Calculated properties

## InGaZnO4 in the amorphous state, O atom (bonded to 2 Ga and 1 Zn; 2.48 Å from the defect) at an O vacancy (charge +2; the missing O was bonded to 2 Ga and 1 Zn; nearest metals Ga at 1.6 Å, Zn at 1.9 Å, Zn at 2.5 Å, Ga at 2.8 Å and Zn at 3.1 Å)
r²SCAN results
remark: not checked against measurements; a learned potential made the glass; includes a lasting rearrangement of the glass; without the cell's charged background, about 0.2 eV higher per unit of positive charge; with the core hole its sign may differ
initial-state O 1s binding-energy shift (relative to its element's mean in the defect-free film): 0.29 eV
initial-state O 1s binding-energy shift (relative to the same atom without the defect): 0.22 eV